## Ag2GaBSe3S (space group P1)
hybrid DFT (HSE06) results
mean atomic volume: 21.2 A^3/atom

## tetragonal Cu2NaPSe4 (space group I-42m, #121)
hybrid DFT (HSE06) results
mean atomic volume: 22.7 A^3/atom

## MnNiPtAl (space group F-43m)
DFT (LDA) results
mean atomic volume: 12.7 A^3/atom

## tetragonal Al5AgPd4 (space group P4/mmm, #123)
hybrid DFT (HSE06) results
mean atomic volume: 14.7 A^3/atom